Computed values

1. 4H-SiC (P63mc), B on Si's site next to vanadium (V, which isn't a vacancy) on Si's site, 4H polytype, charge -1, spin 1/2, on the hexagonal site of Si and the quasi-cubic site of Si, about C1 symmetry, nucleus: Si with 4 C at 1.85 to 1.89 Å, 3.11 Å from the atom with the most spin: HSE06 hybrid DFT spin density integrated over the atom's Voronoi cell 0.010 electrons, Ns↑ − Ns↓ in the atom's PAW sphere 0.004 electrons, p-projected spin magnetization within the atom's PAW sphere 0.005 electrons
2. HfSiO4 (hafnium silicate) (I41/amd, #141), Sb-for-Hf substitution (Sb_Hf), charge 0, spin 1/2, about D2d symmetry, nucleus: Hf with 8 O at 2.11 to 2.26 Å, 6.59 Å from the atom with the most spin, mean of 4 alike: r2SCAN on HSE06 geometries (remark: this charge is never the stable one) spin density integrated over the atom's Voronoi cell 0.001 electrons
3. HfZrO4 (HZO) (Pc, #7), Si–H defect pair (Si_Hf–H_i), polar orthorhombic phase, Hf and Zr in alternate (001) planes, charge 0, spin 1/2, about C1 symmetry, nucleus: Hf with 7 O at 2.09 to 2.28 Å, 3.17 Å from the atom with the most spin: r2SCAN on HSE06 geometries (remark: this charge is never the stable one) spin density integrated over the atom's Voronoi cell 0.004 electrons
4. hexagonal La2O3 (P-3m1), Zr on La's site next to a vacancy of O, charge -2, spin 3/2, on the O site with 4 La at a mean 2.39 Å, about C3v symmetry, nucleus: La with 7 O at 2.36 to 2.79 Å, 3.7 Å from the atom with the most spin: DD-PBE0 on HSE06 geometries spin density integrated over the atom's Voronoi cell 0.148 electrons
5. polar orthorhombic hafnium oxide (Pca21, #29), Sc–Si defect pair (Sc_Hf–Si_Hf), charge -2, spin 1/2, about C1 symmetry, nucleus: Si with 3 O at 1.68 to 1.70 Å, part of the defect and with the most spin: PBEsol on HSE06 geometries (remark: the electron may be partly the host's own) spin density integrated over the atom's Voronoi cell 0.555 electrons
6. diamond cubic silicon, Au–Li defect pair (Au_Si–Li_i), charge 0, spin 1, about C3v symmetry, nucleus: Si with 3 Si at 2.35 to 2.36 Å, 1 Au at 2.45 Å and 1 Li at 2.70 Å, 2.45 Å from the atom with the most spin, mean of 3 alike: r2SCAN on HSE06 geometries (remark: the ground state is unsure) spin density integrated over the atom's Voronoi cell 0.233 electrons
7. zincblende gallium arsenide, Ga–S defect pair (Ga_As–S_As), charge 0, spin 1/2, about C1 symmetry, nucleus: Ga with 3 As at 2.44 to 2.48 Å and 1 Ga at 2.52 Å, 2.52 Å from the atom with the most spin: HSE06 hybrid DFT (remark: sensitive to the k-mesh) spin density integrated over the atom's Voronoi cell 0.208 electrons, Ns↑ − Ns↓ in the atom's PAW sphere 0.033 electrons, p-projected spin magnetization within the atom's PAW sphere 0.153 electrons, d contribution to the site's PAW-sphere spin magnetisation 0.011 electrons
8. zincblende SiGe, Ir-for-Si substitution (Ir_Si), an ordered alloy, charge 0, spin 1/2, about C3v symmetry, nucleus: Si with 4 Ge at 2.39 to 2.40 Å, 4.03 Å from the atom with the most spin, mean of 3 alike: DD-PBE0 on HSE06 geometries spin density integrated over the atom's Voronoi cell 0.045 electrons
9. zincblende gallium phosphide, Si–vacancy defect pair (Si_Ga–V_P), charge -1, spin 1/2, about C1 symmetry, nucleus: Ga with 4 P at 2.36 to 2.37 Å, 3.99 Å from the atom with the most spin: DD-PBE0 on HSE06 geometries (remark: a lower, rearranged state exists) spin density integrated over the atom's Voronoi cell 0.025 electrons
10. alpha-quartz silica, As–Ga defect pair (As_Si–Ga_Si), charge +1, spin 1/2, about C1 symmetry, nucleus: Si with 4 O at 1.60 to 1.63 Å, 3.85 Å from the atom with the most spin: r2SCAN on HSE06 geometries (remark: HSE06, which gave the structure, may spread the hole too far) spin density integrated over the atom's Voronoi cell -0.001 electrons
11. monoclinic zirconia (P21/c, #14), Cl–Ta defect pair (Cl_O–Ta_Zr), charge -1, spin 1/2, on the O site with 3 Zr at a mean 2.09 Å, about C1 symmetry, nucleus: Ta with 6 O at 2.09 to 2.32 Å and 1 Cl at 2.39 Å, part of the defect and with the most spin: DD-PBE0 on HSE06 geometries (remark: this charge is never the stable one) spin density integrated over the atom's Voronoi cell 0.685 electrons
12. β-Si3N4 (P63/m), C on Si's site next to Hf on Si's site, charge -1, spin 1/2, about Cs symmetry, nucleus: Hf with 5 N at 2.01 to 2.30 Å, part of the defect, 2.97 Å from the atom with the most spin: HSE06 hybrid DFT spin density integrated over the atom's Voronoi cell 0.032 electrons, Ns↑ − Ns↓ in the atom's PAW sphere 0.002 electrons, p-projected spin magnetization within the atom's PAW sphere 0.001 electrons, d contribution to the site's PAW-sphere spin magnetisation 0.034 electrons